transition-state theory on HSE06-D3(BJ)//r2SCAN+rVV10 predicts that the reaction O-H* + SiCl4 → O-SiCl3* + HCl on amorphous HfO2 with 6.7 OH per nm² (1.19 nm² cell, gas at 10 Pa) (remark: r2SCAN+rVV10 missed its lab check on sticking probabilities; a lower path may exist; an adduct forms first, over the path's highest saddle; one patch of a glass that a learned potential made; the saddle may be that of another motion) has a log10 of the net rate per site in s⁻¹ at 150 °C, ignoring competing reactions of 2.8, a log10 of the net rate per site in s⁻¹ at 250 °C, ignoring competing reactions of 2.4, a log10 of the net rate per site in s⁻¹ at 350 °C, ignoring competing reactions of 2.1 and a log10 of the net rate per site in s⁻¹ at 450 °C, ignoring competing reactions of 2.0.